Simulation summary

[r2SCAN+rVV10] Ba3CaSe4 in Cmmm: rigidity modulus = 25.3 GPa, Young's modulus (Y) = 63.4 GPa, Poisson's ratio = 0.25, density = 4.75 g/cm^3, B = 43.0 GPa, universal anisotropic index = 0.91
[r2SCAN meta-GGA] IrFeTi₂ in P4/mmm: rigidity modulus = 87.7 GPa, Young's modulus (Y) = 227 GPa, Poisson's ratio = 0.30, density = 10 g/cm^3, B = 186 GPa, universal anisotropic index = 0.03